Computed values

We ran DFT (r2SCAN) on Cs2Bi2ZrO6 (R-3m) and found that its formation energy is -1.99 eV per atom.

When LuWSe2Br3 (P-3) is calculated with r²SCAN+rVV10, the formation energy is -1.43 eV per atom.

When AlSeBr (Pca2_1) is calculated with r²SCAN+rVV10, the formation energy is -1.12 eV per atom.

When CaNi2Al2 (I4/mmm) is calculated with DFT (PBEsol), the formation energy is -0.41 eV per atom.

When Heusler Rh2CuSn (Fm-3m) is calculated with DFT (r2SCAN), the formation energy is -0.36 eV per atom.

We ran DFT (PBEsol) on LiZr2TcIn2 (P4/mmm) and found that its formation energy is -0.36 eV per atom.

When KLuInF7 (Amm2) is calculated with DFT (r2SCAN), the formation energy is -3.51 eV per atom.

When Nb3TcCo2 (Fmm2) is calculated with DFT (r2SCAN), the formation energy is -0.08 eV per atom.

We ran DFT (r2SCAN) on BaRuRhB2 (I-4m2) and found that its formation energy is -0.48 eV per atom.

We ran DFT (PBE) on InTh2N2 (I4/mmm) and found that its formation energy is -1.26 eV per atom.

We ran r²SCAN+rVV10 on Tl4SrV2O8 (C2) and found that its formation energy is -2.12 eV per atom.

When K2NaB3O6 (C2/c) is calculated with DFT (r2SCAN), the formation energy is -2.44 eV per atom.

We ran r²SCAN+rVV10 on Cs2NaAlAs2 (Ibam) and found that its formation energy is -0.75 eV per atom.

When SrTa2V2O11 (Cm) is calculated with DFT (r2SCAN), the formation energy is -2.97 eV per atom.

We ran hybrid DFT (HSE06) on ThZnP2 (P3m1) and found that its formation energy is -0.90 eV per atom.

We ran optB86b-vdW on CaY2S2F4 (I4mm) and found that its formation energy is -3.42 eV per atom.

When NaZnSiO3(OH) (P2_12_12_1) is calculated with DFT (r2SCAN), the formation energy is -2.16 eV per atom.

We ran r²SCAN+rVV10 on pyrite-type magnesium ditelluride and found that its formation energy is -0.72 eV per atom.

We ran DFT (r2SCAN) on aluminum orthovanadate (Cc) and found that its formation energy is -2.82 eV per atom.

When PtZnGe (F-43m) is calculated with DFT (r2SCAN), the formation energy is -0.40 eV per atom.

We ran r²SCAN+rVV10 on Nb3HTe2 (Imm2) and found that its formation energy is -0.33 eV per atom.

We ran DFT (r2SCAN) on ZnTeO3 (P63) and found that its formation energy is -1.27 eV per atom. As measured, ZnTeO3 (amorphous) has a formation enthalpy of -689.6 kJ/mol.

We ran DFT (r2SCAN) on NaLi4ReO6 (C2) and found that its formation energy is -2.06 eV per atom.

When PbGe2Br3Cl3 (P1) is calculated with optB86b-vdW, the formation energy is -0.88 eV per atom.

We ran DFT (r2SCAN) on KNaSO4 (P3m1) and found that its formation energy is -2.00 eV per atom.

We ran r²SCAN+rVV10 on antimony(III) fluoride (C222_1) and found that its formation energy is -2.49 eV per atom. As measured, SbF3 (orthorhombic, Ama2) has a formation enthalpy of -915.5 kJ/mol (298 K).

We ran r²SCAN+D4 on AgICl2 (C2/m) and found that its formation energy is -0.43 eV per atom.

When HfTiCCl2 (P-3m1) is calculated with r²SCAN+rVV10, the formation energy is -1.68 eV per atom.

We ran DFT (r2SCAN) on SrMg2As2 (I4/mmm) and found that its formation energy is -1.02 eV per atom.

When La2HgO2Se2 (P4_2/nmc) is calculated with DFT (r2SCAN), the formation energy is -2.51 eV per atom.

When BaPt5 (P6/mmm) is calculated with DFT (r2SCAN), the formation energy is -0.57 eV per atom.

We ran r²SCAN+D4 on La2MoO6 (I-42m) and found that its formation energy is -3.13 eV per atom.